Simulation summary

## zinc-blende cadmium telluride in F-43m, cubic, interstitial Au atom (Au_{i})
r2SCAN+rVV10 results
Bader charge of the Au atom (defect charge +1): -0.25 e

## cubic ordered In0.25Al0.75P in P-43m, cubic, interstitial Au atom (Au_{i}), ordered alloy
r2SCAN meta-GGA results
Bader charge of the Au atom (defect charge +1): -0.64 e
Bader charge of the Au atom (defect charge 0): -0.57 e
Bader charge of the Au atom (defect charge -1): -0.56 e